[HSE06] chromium tin oxide CrSnO4 (space group I-4m2, No. 119), (100) face, d_slab = 3.8 Å (remark: doubtful: it includes the strain energy of another functional's geometry): surface energy = 0.67 J/m^2
[r²SCAN+D3(BJ)-ATM] Hf4CN3 (space group P-3m1), (11-20) surface, 7.9 Å film: surface energy = 3.15 J/m^2